[r2SCAN+rVV10] Li2HgO2 (I4/mmm): E_form = -1.39 eV/atom
[r2SCAN+rVV10] HfSiS4 (C2/m): E_form = -1.22 eV/atom